Simulation summary

Calculations on neutral Oᵢ in Mg₄Ta₂Se₉ (P3̄c1) (30-atom cell) with GGA-PBEsol yield a largest shift of a host atom of 1.645 Å.

With GGA-PBEsol, we obtain for neutral Hᵢ in InAl₂As₃ (P3m1) (54-atom cell) a largest shift of a host atom of 0.580 Å.

With GGA-PBEsol, we obtain for neutral Yᵢ in hexagonal close-packed Y (36-atom cell) a largest shift of a host atom of 0.395 Å.

With GGA-PBE, we obtain for a neutral H interstitial in BaSrTi2O6 (P4/mmm) (30-atom cell) a largest shift of a host atom of 0.680 Å.

With GGA-PBEsol, we obtain for neutral Liᵢ in ordered Ga₀.₅Al₁.₅O₃ (R3) (40-atom cell) a largest shift of a host atom of 0.291 Å.

Calculations on neutral Cuᵢ in β-Ge₃N₄ (28-atom cell) with GGA-PBEsol yield a largest shift of a host atom of 0.416 Å.

Calculations on neutral Hᵢ in rutile-type SiO₂ (24-atom cell) with GGA-PBEsol yield a largest shift of a host atom of 0.203 Å.

With r2SCAN meta-GGA, we obtain for neutral Cuᵢ in ordered Si₀.₅Ge₂.₅N₄ (Pm) (28-atom cell) a largest shift of a host atom of 0.412 Å.

Calculations on neutral Liᵢ in ordered Ge₀.₁₂₅Si₀.₈₇₅ (R3m) (under +1% of biaxial strain in the (0001) plane ({111} on the underlying cubic axes), 32-atom cell) with DFT-LDA yield a largest shift of a host atom of 0.094 Å.

Calculations on neutral Hᵢ in NaCl-type NaI (32-atom cell) with GGA-PBEsol yield a largest shift of a host atom of 0.097 Å.

Calculations on neutral Liᵢ in InGaPSb (Pmm2) (32-atom cell) with r2SCAN meta-GGA yield a largest shift of a host atom of 0.149 Å.

Calculations on neutral Cuᵢ in ordered GaAs₀.₅Sb₀.₅ (P3m1) (36-atom cell) with r2SCAN meta-GGA yield a largest shift of a host atom of 0.106 Å.

Calculations on a neutral Zn interstitial in MgZn3O4 (P3m1) (32-atom cell) with r2SCAN meta-GGA yield a largest shift of a host atom of 0.807 Å.

Calculations on neutral Cuᵢ in In₄TeSeS₂ (P3m1) (under -1.5% of biaxial strain in the (0001) plane (on the ordered crystal's own axes), 32-atom cell) with PBE+D3(BJ) yield a largest shift of a host atom of 0.306 Å.

With GGA-PBEsol, we obtain for neutral Inᵢ in ScInO₃ (R32) (40-atom cell) a largest shift of a host atom of 0.606 Å.

Calculations on neutral Liᵢ in fluorite CaF₂ (24-atom cell) with GGA-PBE yield a largest shift of a host atom of 0.143 Å.

Calculations on neutral Nᵢ in GaAlNP (Pmm2) (32-atom cell) with GGA-PBEsol yield a largest shift of a host atom of 0.773 Å.

Calculations on a neutral F interstitial in Sc4AlInN6 (C2/m) (48-atom cell) with r2SCAN meta-GGA yield a largest shift of a host atom of 0.586 Å.

Calculations on neutral Liᵢ in LiYHfZr (P3m1) (36-atom cell) with GGA-PBEsol (remark: doubtful: the cells may differ in a second way, such as a distortion that only some of them made, so their differences needn't come from the stated change) yield a largest shift of a host atom of 3.179 Å.

With rev-vdW-DF2, we obtain for neutral Moᵢ in MoSeTe (P6₃mc) (24-atom cell) a largest shift of a host atom of 1.159 Å.

With GGA-PBE, we obtain for neutral Cᵢ in NbMoRu₆ (P4/mmm) (under +2% of biaxial strain in the (001) plane, 32-atom cell) a largest shift of a host atom of 0.111 Å.

With GGA-PBEsol, we obtain for a neutral Te interstitial in Hg2SeTe (R3m) (28-atom cell) a largest shift of a host atom of 1.392 Å.

With GGA-PBEsol, we obtain for neutral Liᵢ in rock-salt AgCl (Fm3̄m) (32-atom cell) a largest shift of a host atom of 0.835 Å.

Calculations on neutral Hᵢ in Sc₆AlInN₈ (P2/m) (32-atom cell) with GGA-PBE yield a largest shift of a host atom of 0.354 Å.

With GGA-PBEsol, we obtain for neutral Oᵢ in MgMn₄O₆ (P1̄) (33-atom cell) a largest shift of a host atom of 1.260 Å.

With GGA-PBEsol, we obtain for neutral V(O) (site 2 of 4) in PbTi₄P₆O₂₄ (R3̄) (35-atom cell) a largest shift of a host atom of 0.273 Å.

Calculations on neutral Nbᵢ in NbZrO₄ (P4̄m2) (under -2.4% of biaxial strain in the (001) plane, 24-atom cell) with GGA-PBEsol yield a largest shift of a host atom of 0.306 Å.

Calculations on neutral Nᵢ in Zr₃CN₂ (P3̄m1) (36-atom cell) with GGA-PBEsol yield a largest shift of a host atom of 0.172 Å.

Calculations on neutral Hᵢ in Si₂CO₆ (C2) (36-atom cell) with GGA-PBE yield a largest shift of a host atom of 0.977 Å.

Calculations on neutral V(Si) (site 2 of 3) in Sn₂Si₃C₂Ge₃ (P1) (30-atom cell) with GGA-PBE yield a largest shift of a host atom of 0.549 Å.

With GGA-PBEsol, we obtain for a neutral As vacancy in LaAsTe (Pnma) (24-atom cell) a largest shift of a host atom of 0.115 Å.

Calculations on neutral Caᵢ in Ca₆MnN₅ (P6₃/mcm) (24-atom cell) with GGA-PBEsol yield a largest shift of a host atom of 2.014 Å.